Calculated properties

Calculations on Zn4Nb3Ta3 (space group #38) with DFT-r2SCAN (remark: doubtful) yield a crystallographic density Dx of 10.96 g/cc, an average nearest-neighbor distance of 2.537 Å and a b lattice parameter of 9.750 Å.

Calculations on cubic strontium titanate (space group #221) (+1% [001] uniaxial strain) with DFT-PBE yield a crystallographic density Dx of 4.951 g/cc, an average nearest-neighbor distance of 2.134 Å, a shortest bond length from Sr to its first coordination sphere of 2.780 Å, a largest Sr–ligand distance in the first coordination shell of 2.798 Å and an average transverse strain of -0.234 %. In experiments on unstrained SrTiO3 (Pm-3m), the density is 5118 kg/m³ (single crystal).

Calculations on FeAlNAs (space group P3m1) with DFT-PBE (remark: not the ground state) yield a crystallographic density Dx of 4.517 g/cc, an average nearest-neighbor distance of 2.048 Å, a length of lattice vector a of 3.412 Å, a cell parameter along the c axis of 6.261 Å and an average Fe-site bond length (3 nearest neighbors) of 2.018 Å.

Calculations on double perovskite MoCoBa2O6 (under biaxial strain of +2% in the (001) plane) with DFT-r2SCAN (remark: doubtful: the cells may differ in a second way, such as a distortion that only some of them made, so their differences needn't come from the stated change) yield a crystallographic density Dx of 6.579 g/cc, an average nearest-neighbor distance of 2.125 Å, a shortest bond length from Mo to its first coordination sphere of 1.939 Å, a largest Mo–ligand distance in the first coordination shell of 1.941 Å and a strain perpendicular to the (001) plane of -2.501 %.

With DFT-PBEsol, we obtain for Zn3As2S2Cl8 (space group #12) a crystallographic density Dx of 2.852 g/cc, an average nearest-neighbor distance of 2.335 Å, a length of lattice vector a of 12.09 Å, a b lattice parameter of 7.184 Å, a cell parameter along the c axis of 9.501 Å and a β (conventional cell) of 101.7 degrees.

Calculations on Mg3AsH3 (space group #221) with DFT-PBEsol yield a crystallographic density Dx of 2.130 g/cc, an average nearest-neighbor distance of 2.450 Å, a length of lattice vector a of 4.899 Å and an average As-site bond length (6 nearest neighbors) of 2.450 Å.

With DFT-r2SCAN, we obtain for NaSb (space group P63/mmc) a crystallographic density Dx of 3.282 g/cc, an average nearest-neighbor distance of 2.984 Å, a length of lattice vector a of 5.324 Å, a cell parameter along the c axis of 5.968 Å and a closest interatomic contact involving sodium of 2.984 Å. Measurements on NaSb (monoclinic, P21/c) find a density of 4.03 g/cm³ (calculated density).

Calculations on Si3Ge3P8 (space group #6) with DFT-PBE yield a crystallographic density Dx of 2.960 g/cc, an average nearest-neighbor distance of 2.280 Å, a length of lattice vector a of 9.787 Å, a b lattice parameter of 3.660 Å, a cell parameter along the c axis of 9.826 Å and a β (conventional cell) of 118.8 degrees.

Calculations on SrGa2 (space group P6/mmm) with DFT-PBEsol yield a crystallographic density Dx of 5.017 g/cc, an average nearest-neighbor distance of 2.794 Å, a length of lattice vector a of 4.299 Å, a cell parameter along the c axis of 4.695 Å and an average Sr-site bond length (12 nearest neighbors) of 3.416 Å. Measurements on SrGa2 (P6/mmm) find a = 4.345 Å (AlB2 type).

With DFT-PBEsol, we obtain for titanium monosilicide (space group #221) a crystallographic density Dx of 4.323 g/cc, an average nearest-neighbor distance of 2.666 Å, a length of lattice vector a of 3.078 Å and a closest interatomic contact involving titanium of 2.666 Å. As measured, TiSi (FeB type, Pnma) has a density of 4.34 g/cm³.

Calculations on zinc-blende boron phosphide (space group #216) (under biaxial strain of +1.2% in the (110) plane) with DFT-PBEsol yield a crystallographic density Dx of 2.941 g/cc, an average nearest-neighbor distance of 1.965 Å, a shortest bond length from B to its first coordination sphere of 1.965 Å, a largest B–ligand distance in the first coordination shell of 1.978 Å and a strain perpendicular to the (110) plane of -0.293 %. When unstrained BP (sphalerite, F-43m) is measured, the density is 2.97 g/cm³ (theoretical (X-ray) density).

With DFT-PBE, we obtain for Sr2ScRuO6 (space group R-3) a crystallographic density Dx of 5.327 g/cc, an average nearest-neighbor distance of 2.101 Å, a length of lattice vector a of 5.707 Å, a cell parameter along the c axis of 13.83 Å and an average Sc-site bond length (6 nearest neighbors) of 2.094 Å.

Calculations on NiPd (space group C2/m) with DFT-PBE yield a crystallographic density Dx of 10.34 g/cc, an average nearest-neighbor distance of 2.548 Å, a length of lattice vector a of 8.927 Å, a b lattice parameter of 2.707 Å, a cell parameter along the c axis of 4.514 Å and a β (conventional cell) of 103.4 degrees.

With DFT-r2SCAN, we obtain for In6Sb5N (space group #157) a crystallographic density Dx of 5.872 g/cc, an average nearest-neighbor distance of 2.551 Å, a length of lattice vector a of 7.675 Å, a cell parameter along the c axis of 7.271 Å and an average Sb-site bond length (4 nearest neighbors) of 2.842 Å.

With DFT-r2SCAN, we obtain for TaBiBa2O6 (space group #148) a crystallographic density Dx of 7.988 g/cc, an average nearest-neighbor distance of 2.179 Å, a length of lattice vector a of 6.099 Å, a cell parameter along the c axis of 14.72 Å and an average Ba-site bond length (6 nearest neighbors) of 2.863 Å.

Calculations on thorianite (thorium dioxide) (under biaxial strain of -1% in the (001) plane) with DFT-r2SCAN yield a crystallographic density Dx of 10.12 g/cc, an average nearest-neighbor distance of 2.415 Å, a shortest bond length from Th to its first coordination sphere of 2.415 Å, a largest Th–ligand distance in the first coordination shell of 2.415 Å and a strain perpendicular to the (001) plane of 0.629 %. As measured, unstrained ThO2 (Fm-3m) has a density of 9.86 g/cm³ (298 K).

With DFT-PBEsol, we obtain for Cu4LaLiGe4 (space group #99) a crystallographic density Dx of 6.754 g/cc, an average nearest-neighbor distance of 2.530 Å, a length of lattice vector a of 4.127 Å, a cell parameter along the c axis of 9.970 Å and an average distance from the Cu site to its first coordination shell of 2.435 Å.

With DFT-PBE, we obtain for gamma-cobalt orthosilicate (under biaxial strain of -3% in the (001) plane) a crystallographic density Dx of 5.294 g/cc, an average nearest-neighbor distance of 1.762 Å, a shortest bond length from Si to its first coordination sphere of 1.649 Å and a largest Si–ligand distance in the first coordination shell of 1.649 Å. In the lab, unstrained Co2SiO4 (spinel, Fd-3m) shows a density of 5.174 g/cm³ (from X-ray cell).

With DFT-PBEsol, we obtain for LuGe2TaO6 (space group Fm-3m) a crystallographic density Dx of 7.376 g/cc, an average nearest-neighbor distance of 2.158 Å, a length of lattice vector a of 8.132 Å and an average Lu-site bond length (6 nearest neighbors) of 2.106 Å.

Calculations on Al4In2NAs5 (space group #156) with DFT-PBEsol yield a crystallographic density Dx of 4.501 g/cc, an average nearest-neighbor distance of 2.351 Å, a length of lattice vector a of 3.979 Å, a cell parameter along the c axis of 19.54 Å and an average In-site bond length (4 nearest neighbors) of 2.498 Å.

With DFT-PBEsol, we obtain for InTlZn4Sr2 (space group #166) a crystallographic density Dx of 7.079 g/cc, an average nearest-neighbor distance of 3.038 Å, a length of lattice vector a of 5.004 Å, a cell parameter along the c axis of 24.53 Å and an average distance from the Zn site to its first coordination shell of 3.189 Å.

Calculations on LuAlLa2O6 (space group #6) with DFT-PBE yield a crystallographic density Dx of 6.289 g/cc, an average nearest-neighbor distance of 2.026 Å, a length of lattice vector a of 5.649 Å, a b lattice parameter of 3.932 Å, a cell parameter along the c axis of 7.395 Å and a β (conventional cell) of 112.2 degrees.

Calculations on CoNiSi (space group P3m1) with DFT-PBEsol yield a crystallographic density Dx of 7.735 g/cc, an average nearest-neighbor distance of 2.302 Å, a length of lattice vector a of 3.849 Å, a cell parameter along the c axis of 4.876 Å and an average Si-site bond length (14 nearest neighbors) of 2.580 Å.

Calculations on PtSSe (space group #2) (P-1 site ordering, fraction of unlike pairs = 54%) with PBE+D3(BJ) yield a crystallographic density Dx of 9.068 g/cc, an average nearest-neighbor distance of 2.434 Å, a length of lattice vector a of 6.032 Å, a b lattice parameter of 6.052 Å and a cell parameter along the c axis of 7.341 Å.